First-principles data

Calculations on strontium orthogermanate [P2_1/m] with r2SCAN with spin–orbit coupling yield a valence spin splitting of 0.00 meV, a valence spin splitting coefficient α of 0.00 eV Å, a conduction spin splitting of 0.00 meV and a conduction spin splitting coefficient α of 0.00 eV Å.

With r2SCAN with spin–orbit coupling, we obtain for Ag2BaGeS2Se2 [C2] a valence spin splitting of 0.00 meV, a conduction spin splitting of 0.00 meV and a conduction spin splitting coefficient α of 0.06 eV Å.

Calculations on Ca7SBr12 [R-3] with r2SCAN with spin–orbit coupling yield a valence spin splitting of 0.00 meV, a valence spin splitting coefficient α of 0.00 eV Å, a conduction spin splitting of 0.00 meV and a conduction spin splitting coefficient α of 0.00 eV Å.

Calculations on LaN3Ni [C2/m] with r2SCAN with spin–orbit coupling yield a valence spin splitting of 0.00 meV, a valence spin splitting coefficient α of 0.00 eV Å, a conduction spin splitting of 0.00 meV and a conduction spin splitting coefficient α of 0.00 eV Å.

Calculations on F5SbZn [C2/c] with r2SCAN with spin–orbit coupling yield a valence spin splitting of 0.00 meV, a valence spin splitting coefficient α of 0.00 eV Å, a conduction spin splitting of 0.00 meV and a conduction spin splitting coefficient α of 0.00 eV Å.

With r2SCAN with spin–orbit coupling, we obtain for sodium disilicate [Pna2_1] a valence spin splitting of 2 meV and a conduction spin splitting of 0.00 meV.

With r2SCAN with spin–orbit coupling, we obtain for C2N4OY2 [C2/c] a valence spin splitting of 0.00 meV, a valence spin splitting coefficient α of 0.00 eV Å, a conduction spin splitting of 0.00 meV and a conduction spin splitting coefficient α of 0.00 eV Å.

With r2SCAN with spin–orbit coupling, we obtain for Cl2S2Y [P-1] a valence spin splitting of 0.00 meV, a valence spin splitting coefficient α of 0.00 eV Å, a conduction spin splitting of 0.00 meV and a conduction spin splitting coefficient α of 0.00 eV Å.

Calculations on RaSc2F8 [C2] with r2SCAN with spin–orbit coupling yield a valence spin splitting of 28 meV, a valence spin splitting coefficient α of 0.10 eV Å and a conduction spin splitting of 10 meV.

Calculations on Cs2AlF5 [Pmn21] with r2SCAN with spin–orbit coupling yield a valence spin splitting of 1 meV and a conduction spin splitting of 0.00 meV.

Calculations on InPo2Rb [I4/mcm] with r2SCAN with spin–orbit coupling yield a valence spin splitting of 0.00 meV, a valence spin splitting coefficient α of 0.00 eV Å, a conduction spin splitting of 0.00 meV and a conduction spin splitting coefficient α of 0.00 eV Å.

Calculations on Ag2PtCl6 [R-3] with r2SCAN with spin–orbit coupling yield a valence spin splitting of 0.00 meV, a valence spin splitting coefficient α of 0.00 eV Å, a conduction spin splitting of 0.00 meV and a conduction spin splitting coefficient α of 0.00 eV Å.

With r2SCAN with spin–orbit coupling, we obtain for thallium bismuth selenide [R-3m] a valence spin splitting of 0.00 meV, a valence spin splitting coefficient α of 0.00 eV Å, a conduction spin splitting of 0.00 meV and a conduction spin splitting coefficient α of 0.00 eV Å.

Calculations on Ag2F6Zr [P4_2/mnm] with r2SCAN with spin–orbit coupling yield a valence spin splitting of 0.00 meV, a valence spin splitting coefficient α of 0.00 eV Å, a conduction spin splitting of 0.00 meV and a conduction spin splitting coefficient α of 0.00 eV Å.

Calculations on F8In2Ra [C2/m] with r2SCAN with spin–orbit coupling yield a valence spin splitting of 0.00 meV, a valence spin splitting coefficient α of 0.00 eV Å, a conduction spin splitting of 0.00 meV and a conduction spin splitting coefficient α of 0.00 eV Å.

Calculations on Cl4CsRbSn [I4mm] with r2SCAN with spin–orbit coupling yield a valence spin splitting of 0.00 meV, a valence spin splitting coefficient α of 0.22 eV Å, a conduction spin splitting of 18 meV and a conduction spin splitting coefficient α of 0.55 eV Å.

With r2SCAN with spin–orbit coupling, we obtain for BiO6SbSr2 [C2/m] a valence spin splitting of 0.00 meV, a valence spin splitting coefficient α of 0.00 eV Å, a conduction spin splitting of 0.00 meV and a conduction spin splitting coefficient α of 0.00 eV Å.

With r2SCAN with spin–orbit coupling, we obtain for F4NaRh [P2_1/c] a valence spin splitting of 0.00 meV, a valence spin splitting coefficient α of 0.00 eV Å, a conduction spin splitting of 0.00 meV and a conduction spin splitting coefficient α of 0.00 eV Å.

Calculations on C6H4Ag2N8 [Pna2_1] with r2SCAN with spin–orbit coupling yield a valence spin splitting of 6 meV and a conduction spin splitting of 0.00 meV.

With r2SCAN with spin–orbit coupling, we obtain for O7P2PbRb2 [C2/c] a valence spin splitting of 0.00 meV, a valence spin splitting coefficient α of 0.00 eV Å, a conduction spin splitting of 0.00 meV and a conduction spin splitting coefficient α of 0.00 eV Å.

With r2SCAN with spin–orbit coupling, we obtain for HgSnS [P3m1] a valence spin splitting of 5 meV, a conduction spin splitting of 0.00 meV and a conduction spin splitting coefficient α of 0.18 eV Å.

Calculations on Ga3NO3 [R-3m] with r2SCAN with spin–orbit coupling yield a valence spin splitting of 0.00 meV, a valence spin splitting coefficient α of 0.00 eV Å, a conduction spin splitting of 0.00 meV and a conduction spin splitting coefficient α of 0.00 eV Å.

Calculations on B2CaO6Te [R-3] with r2SCAN with spin–orbit coupling yield a valence spin splitting of 0.00 meV, a valence spin splitting coefficient α of 0.00 eV Å, a conduction spin splitting of 0.00 meV and a conduction spin splitting coefficient α of 0.00 eV Å.

Calculations on C4H5F2NO2 [P2_1/c] with r2SCAN with spin–orbit coupling yield a valence spin splitting of 0.00 meV, a valence spin splitting coefficient α of 0.00 eV Å, a conduction spin splitting of 0.00 meV and a conduction spin splitting coefficient α of 0.00 eV Å.

With r2SCAN with spin–orbit coupling, we obtain for Ba3Bi2N2Sr3 [P6_3/mmc] a valence spin splitting of 0.00 meV, a valence spin splitting coefficient α of 0.00 eV Å, a conduction spin splitting of 0.00 meV and a conduction spin splitting coefficient α of 0.00 eV Å.

With r2SCAN with spin–orbit coupling, we obtain for Br3KSr [R-3] a valence spin splitting of 0.00 meV, a valence spin splitting coefficient α of 0.00 eV Å, a conduction spin splitting of 0.00 meV and a conduction spin splitting coefficient α of 0.00 eV Å.

With r2SCAN with spin–orbit coupling, we obtain for C6H9ClN2O6P2 [P-1] a valence spin splitting of 0.00 meV, a valence spin splitting coefficient α of 0.00 eV Å, a conduction spin splitting of 0.00 meV and a conduction spin splitting coefficient α of 0.00 eV Å.

With r2SCAN with spin–orbit coupling, we obtain for BaAs2S4 [P21/c] a valence spin splitting of 0.00 meV, a valence spin splitting coefficient α of 0.00 eV Å, a conduction spin splitting of 0.00 meV and a conduction spin splitting coefficient α of 0.00 eV Å.

With r2SCAN with spin–orbit coupling, we obtain for Au2Cs2K2O [C2/m] a valence spin splitting of 0.00 meV, a valence spin splitting coefficient α of 0.00 eV Å, a conduction spin splitting of 0.00 meV and a conduction spin splitting coefficient α of 0.00 eV Å.

With r2SCAN with spin–orbit coupling, we obtain for C12H17BO4S [P-1] a valence spin splitting of 0.00 meV, a valence spin splitting coefficient α of 0.00 eV Å, a conduction spin splitting of 0.00 meV and a conduction spin splitting coefficient α of 0.00 eV Å.

Calculations on GaInS2 [I4/mcm] with r2SCAN with spin–orbit coupling yield a valence spin splitting of 0.00 meV, a valence spin splitting coefficient α of 0.00 eV Å, a conduction spin splitting of 0.00 meV and a conduction spin splitting coefficient α of 0.00 eV Å.

Calculations on La3TaO7 [Cmmm] with r2SCAN with spin–orbit coupling yield a valence spin splitting of 0.00 meV, a valence spin splitting coefficient α of 0.00 eV Å, a conduction spin splitting of 0.00 meV and a conduction spin splitting coefficient α of 0.00 eV Å.